First-principles data

Crystal, Symmetry, Method, Remark, Enthalpy of formation [eV atom⁻¹]
Zn₂MgO₃, "Imm2, #44", revPBE, doubtful: it includes the strain energy of another functional's geometry, -1.67
GaAl, R-3m, DFT (PBEsol), -, 0.02